golden rule on k·p from HSE with spin-orbit coupling, exact exchange interpolated by composition gives GaInSb2 at +1.1% strain a B_rad of 0.300 10⁻¹⁰ cm³/s.
golden rule on k·p from HSE with spin-orbit coupling, exact exchange interpolated by composition gives In2AsP at +0.6% strain a B_rad of 0.534 10⁻¹⁰ cm³/s.